First-principles data

With MACE-MPA-0 (machine-learned potential), we obtain for Sn4SSeTe2 (C2/m) (remark: without LO-TO splitting) a highest phonon wavenumber at q = 0 (without LO–TO splitting) of 143 cm^-1.
With PET-OMat-S (machine-learned potential), we obtain for Co₄GeSi₃ (Pm) (remark: without LO-TO splitting) a highest phonon wavenumber at q = 0 (without LO–TO splitting) of 402 cm^-1.
With GGA-PBEsol, we obtain for Ba₃Hf₂O₉Zr (P4/mmm) ((001) in-plane biaxial strain of -0.5%) (remark: without LO-TO splitting) a highest phonon wavenumber at q = 0 (without LO–TO splitting) of 727 cm^-1.
With GGA-PBE, we obtain for AgAuCl₃Cs (Ama2) (remark: without LO-TO splitting) a highest phonon wavenumber at q = 0 (without LO–TO splitting) of 312 cm^-1.
Calculations on Ag₂GeLi (Fm3̄m) (same cell size and shape as LiAg₂In) with r²SCAN (remark: without LO-TO splitting) yield a highest phonon wavenumber at q = 0 (without LO–TO splitting) of 265 cm^-1.
Calculations on Co₄Fe₃Pt (I4/mmm) with EAM (force field) (remark: doubtful: it relaxed to a cell whose proportions differ from the given one's by over 8%; without LO-TO splitting) yield a highest phonon wavenumber at q = 0 (without LO–TO splitting) of 319 cm^-1.
With MACE-MPA-0 (machine-learned potential), we obtain for La₄O₁₀Pt₃ (I4/mmm) (remark: without LO-TO splitting) a highest phonon wavenumber at q = 0 (without LO–TO splitting) of 583 cm^-1.
With PET-OMat-S (machine-learned potential), we obtain for AuCuSn₈ (C222) (remark: without LO-TO splitting) a highest phonon wavenumber at q = 0 (without LO–TO splitting) of 151 cm^-1.
Calculations on HfZrO4 (I-4m2) with r²SCAN+D3(BJ)-ATM (remark: without LO-TO splitting) yield a highest phonon wavenumber at q = 0 (without LO–TO splitting) of 641 cm^-1.
With GGA-PBEsol, we obtain for a sheet of WMoS4 (+1% uniaxial strain in its plane, at right angles to a shortest lattice vector) (remark: without LO-TO splitting) a highest phonon wavenumber at q = 0 (without LO–TO splitting) of 458 cm^-1.
Calculations on GaO₆Sr₂Ta (I4/m) ((001) in-plane biaxial strain of -1%) with GGA-PBE (remark: without LO-TO splitting) yield a highest phonon wavenumber at q = 0 (without LO–TO splitting) of 815 cm^-1.
With GGA-PBEsol, we obtain for BrCdS₂Sb (C2/m) (+1.5% axial strain in the [100] direction) (remark: without LO-TO splitting) a highest phonon wavenumber at q = 0 (without LO–TO splitting) of 310 cm^-1.